With r2SCAN, we obtain for Mo5As4 [I4/m] a root mean square Fermi speed of 0.42 ×10⁶ m/s, a coupling weighted logarithmic mean phonon energy of 20 meV, a coupling weighted root mean square phonon energy of 22 meV, a lambda times mean square phonon energy of 210 meV², a phonon energy below which half of lambda lies of 20 meV and a highest phonon energy of 40 meV.
Calculations on Al2CrF9 [P-3m1] with r²SCAN+U (remark: without LO-TO splitting) yield a top optical phonon of 757 cm⁻¹.